Within r2SCAN meta-GGA, Co6AgAl (R-3m) is found to have a volumetric mass density of 8.35 g/cc, an energy relative to competing phases of 230 meV per atom, a cohesive energy per atom of 4.26 eV atom⁻¹ and a N(E_F) of 0.67 per eV per atom.
Within r2SCAN+rVV10, BiMg3O5 (P-1) is found to have a volumetric mass density of 5.95 g/cc, an energy relative to competing phases of 61 meV per atom and a cohesive energy per atom of 4.82 eV atom⁻¹.
Cu5FeSc6O13 (P-6m2) was studied in HSE06 hybrid DFT, where its volumetric mass density equals 4.52 g/cc and its energy relative to competing phases equals 7 meV per atom.
Within r2SCAN+rVV10, Ba2YBiO6 (C2/m) is found to have a volumetric mass density of 7.07 g/cc, an energy relative to competing phases of -99 meV per atom and a cohesive energy per atom of 5.59 eV atom⁻¹.
ErH2(BH4) (P21/m) was studied in r2SCAN+rVV10, where its volumetric mass density equals 4.86 g/cc and its energy relative to competing phases equals 52 meV per atom.
InTaN (P3m1) was studied in r2SCAN meta-GGA, where its volumetric mass density equals 10.92 g/cc, its energy relative to competing phases equals 353 meV per atom, its cohesive energy per atom equals 5.60 eV atom⁻¹ and its N(E_F) equals 0.49 per eV per atom.
Within r2SCAN+rVV10, AgBiRuO4 (Pnma) is found to have a volumetric mass density of 8.83 g/cc, an energy relative to competing phases of 128 meV per atom and a cohesive energy per atom of 4.36 eV atom⁻¹.
Cr2Te2O9 (C2/c) was studied in r2SCAN+rVV10, where its volumetric mass density equals 6.02 g/cc, its cohesive energy per atom equals 4.50 eV atom⁻¹ and its N(E_F) equals 0.23 per eV per atom.
Within r2SCAN meta-GGA, CaMnHf2Se6 (R-3m) is found to have a volumetric mass density of 6.21 g/cc, an energy relative to competing phases of 313 meV per atom, a cohesive energy per atom of 4.59 eV atom⁻¹ and a N(E_F) of 0.38 per eV per atom.
La10ThCoNiSb11 (P1) was studied in r2SCAN meta-GGA, where its volumetric mass density equals 6.56 g/cc, its energy relative to competing phases equals 68 meV per atom, its cohesive energy per atom equals 4.77 eV atom⁻¹ and its N(E_F) equals 0.18 per eV per atom.
Within r2SCAN+rVV10, NiBBi (P-1) is found to have a volumetric mass density of 9.53 g/cc, an energy relative to competing phases of 101 meV per atom, a cohesive energy per atom of 4.66 eV atom⁻¹ and a N(E_F) of 0.36 per eV per atom.
Y2O3 (I-42d) was studied in r2SCAN meta-GGA, where its volumetric mass density equals 4.93 g/cc, its energy relative to competing phases equals 139 meV per atom and its cohesive energy per atom equals 7.08 eV atom⁻¹. In experiments on Y2O3 (Ia-3), the cohesive energy is 7.257 eV per atom (heats of formation). In experiments on Y2O3 (cubic, Mn2O3 type, Ia-3), the density is 5.01 g/cm³ (X-ray cell dimensions).
Sr4Fe6PoO12Te (I4mm) was studied in r2SCAN meta-GGA, where its volumetric mass density equals 4.26 g/cc, its energy relative to competing phases equals 34 meV per atom and its cohesive energy per atom equals 5.09 eV atom⁻¹.
MnFeAl (I4mm) was studied in r2SCAN meta-GGA, where its volumetric mass density equals 5.74 g/cc, its cohesive energy per atom equals 3.97 eV atom⁻¹ and its N(E_F) equals 1.086 per eV per atom.
Fe4S3 (Pmma) was studied in r2SCAN+rVV10, where its volumetric mass density equals 4.49 g/cc, its energy relative to competing phases equals 40 meV per atom, its cohesive energy per atom equals 4.55 eV atom⁻¹ and its N(E_F) equals 0.11 per eV per atom.
Within r2SCAN meta-GGA, anti-NiAs-type NbN is found to have a volumetric mass density of 8.33 g/cc, a cohesive energy per atom of 6.92 eV atom⁻¹ and a N(E_F) of 0.172 per eV per atom. In the lab, NbN (NaCl type, Fm-3m) shows a cohesive energy of 7.405 eV per atom. In the lab, NbN (phase not stated) shows a density of 8470 kg/m³.
Within r2SCAN meta-GGA, NbInSn (P6222) is found to have a volumetric mass density of 7.80 g/cc, an energy relative to competing phases of 74 meV per atom, a cohesive energy per atom of 4.09 eV atom⁻¹ and a N(E_F) of 0.43 per eV per atom.
Bi4O2(SO4)S3 (P-1) was studied in r2SCAN+rVV10, where its volumetric mass density equals 6.93 g/cc, its energy relative to competing phases equals 62 meV per atom and its cohesive energy per atom equals 3.92 eV atom⁻¹.
ordered Ga0.8Al0.2As (I-4m2) was studied in r2SCAN meta-GGA, where its volumetric mass density equals 4.96 g/cc, its energy relative to competing phases equals 1 meV per atom and its cohesive energy per atom equals 3.42 eV atom⁻¹.
Within r2SCAN meta-GGA, Ba3LaWAs5 (P-1) is found to have a volumetric mass density of 5.66 g/cc and a cohesive energy per atom of 4.40 eV atom⁻¹.
Within r2SCAN+rVV10, YAgTa2Te6 (P-1) is found to have a volumetric mass density of 7.65 g/cc, an energy relative to competing phases of 61 meV per atom, a cohesive energy per atom of 4.55 eV atom⁻¹ and a N(E_F) of 0.32 per eV per atom.
Within r2SCAN meta-GGA, Ca3MoO5 (P21) is found to have a volumetric mass density of 3.93 g/cc, an energy relative to competing phases of 122 meV per atom and a cohesive energy per atom of 5.68 eV atom⁻¹.
Within r2SCAN meta-GGA, V2ZnSi3 (P4/mmm) is found to have a volumetric mass density of 5.14 g/cc, an energy relative to competing phases of 382 meV per atom, a cohesive energy per atom of 4.17 eV atom⁻¹ and a N(E_F) of 0.45 per eV per atom.
RuPd3P5 (Pc) was studied in r2SCAN+rVV10, where its volumetric mass density equals 6.81 g/cc, its energy relative to competing phases equals 71 meV per atom and its N(E_F) equals 0.23 per eV per atom.